With r2SCAN meta-GGA, we obtain for Gd2S2Te (P-3m1) a calculated energy band gap of 1.69 eV.

Calculations on monoclinic NbHf2Se6 (C2/m) with DFT-LDA yield a DOS within ~0.2 eV of EF of 0.378 states/eV per atom.